Calculated properties

Calculations on the (0001) surface of RhCu3Ga3 (space group P63/m) (8.2 Å film) with HISS yield a near-Fermi-level density of states (DOS, window half-width ≈ 0.2 eV) of 0.233 states/eV per atom. Calculations on Sc2Ni2GaSi (space group C2/m) with DFT (PBEsol) yield a near-Fermi-level density of states (DOS, window half-width ≈ 0.4 eV) of 0.732 states/eV per atom and a mixing energy relative to ScNiGa and ScNiSi in the Imma structure of 8.529 meV/atom. Calculations on the (110) monoclinic Hf<sub>2</sub>Zr<sub>2</sub>N<sub>3</sub> surface (space group C2/m) (9.2-Å-thick slab) with HSE06 hybrid DFT yield a vacuum work function of 3.40 eV. Calculations on the (001) monoclinic LaIn<sub>3</sub>Bi<sub>2</sub> surface (space group C2/c) (18.4-Å-thick slab) with HSE06 hybrid DFT yield a vacuum work function of 3.91 eV. With DFT-LDA, we obtain for a (0001) film of Co3Pd (about 8 Å thick, with W for the outermost Pd) a near-Fermi-level density of states (DOS, window half-width ≈ 0.2 eV) of 1.317 states/eV per atom, a spin polarization around the Fermi energy of -44.74 % and a largest local magnetic moment (spin contribution) of 1.166 Bohr magnetons. With PBEsol+DMFT, we obtain for a neutral Ga vacancy (V<sub>Ga</sub>) in cubic Fe<sub>3</sub>Ga (space group Pm-3n) (32-site supercell) a max. long-lived d moment (PM state) of 1.847 Bohr magnetons and a maximum equal-time d-shell moment of 2.404 Bohr magnetons. With HSEsol, we obtain for orthorhombic TiTaPt<sub>2</sub>Al<sub>4</sub> (space group Pmm2) a near-Fermi-level density of states (DOS, window half-width ≈ 0.4 eV) of 0.464 states/eV per atom. With HSE03, we obtain for the (10-11) rhombohedral Sc<sub>4</sub>HfN<sub>4</sub> surface (space group R-3m) (5.5-Å-thick slab) a vacuum work function of 3.57 eV.